First-principles data

[HSE06 ΔSCF on r²SCAN+rVV10 geometries] α-cristobalite SiO2(101) with 4.9 single silanols per nm², C atom (in C7H15N2, which has no bond to the surface; bonded to H and 2 C) of reacted N,N'-dimethyl-2,4-pentanediimine (enamine) (turned into C7H15N2 (with H from the slab, with no bond to the surface)), coverage 0.61 per nm² (remark: not checked against measurements; other products may be lower): core-level C 1s binding-energy shift (relative to C bonded to H and 2 C in gaseous Hnacnac) = 1.21 eV